First-principles data

| compound | symmetry | case | method | result |
|---|---|---|---|---|
| AlNb₂AsS₄ | P3̄m1, trigonal | - | PET-OMat-S (machine-learned potential) | volume 19.1 Å³ per atom |
| titanium tungsten nitride (TiWN₂) | P3m1, trigonal | - | DFT (r2SCAN) | calculated E_gap 0.00 eV |
| TiNb5W2C4 | Pm | - | DFT (PBEsol) | lattice parameter a 4.846 Å; b-axis lattice constant 3.056 Å; c-axis lattice parameter 10.68 Å; ρ_calc 9.743 g/cm^3; average nearest-neighbour interatomic distance 2.137 Å; interaxial angle β in the conventional cell 90.00 degrees |
| ordered PtCoGe₀.₅Si₁.₅ | Pm, monoclinic | (001) biaxial strain, ε = +1.2% | PET-MAD-S 1.6 (machine-learned potential) | volume 13.8 Å³ per atom |